First-principles data

At the DFT (r2SCAN) level, MgNi4Zn3 (space group #123) (in the unit cell of MgPd4Zn3) shows a bulk modulus B0 of 55 GPa.
At the PET-OMAD-S+D3(BJ) (machine-learned potential) level, AlGa3Se4Te2 (space group Cm) shows a bulk modulus B0 of 36 GPa.
According to rVV10, Nb5O2 (space group I4/mmm) has a bulk modulus B0 of 202 GPa.
At the PET-OMat-S (machine-learned potential) level, B4P3As (space group #121) shows a bulk modulus B0 of 142 GPa.